With r2SCAN+U, we obtain for BaCo3(CO3)4 in R3 a volume of 11.0 Å3/atom.
With r²SCAN, we obtain for LaCeSi in I4/mmm a volume of 27.6 Å3/atom.
Calculations on tetragonal Ba2InO4 in I4/mmm with r²SCAN yield a volume of 16.9 Å3/atom.
With r2SCAN+rVV10, we obtain for Rb3Pu3NbS8 in R-3m a volume of 28.5 Å3/atom.
With r²SCAN, we obtain for tetragonal V3Pd12Al in P4/mmm a volume of 14.6 Å3/atom.
With r2SCAN+U, we obtain for RbSrNpCl6 in P-31c a volume of 36.5 Å3/atom.
Calculations on monoclinic PuVCl6 in C2/m with r2SCAN+U+rVV10 yield a volume of 25.9 Å3/atom.
Calculations on monoclinic LaAg2F6 in C2/m with r²SCAN yield a volume of 17.4 Å3/atom.